Calculated properties

Task: estimate the PBEsol result for a (100) slab of AgF3 in Pnma (8.6 Å film).
Answer: workfunction 8.57 eV

Task: estimate the HSE06 result for a neutral vacant Sr site in SrAg3Ga2 in P6/mmm (36-atom cell).
Answer: electronic DOS in a window of about ±0.4 eV centered on the Fermi energy 0.364 states/eV per atom

Q: What does LDA give for a neutral interstitial O atom in Ag2CuAlSe4 in I-4 (32-atom cell)?
A: The electronic DOS in a window of about ±0.4 eV centered on the Fermi energy is 0.610 states/eV per atom.

Task: estimate the r2SCAN result for a neutral vacant Au site (next to 11 Au and 1 Ti) in TiAu8 in I4/mmm (27-atom cell, Au-rich).
Answer: formation energy 0.49 eV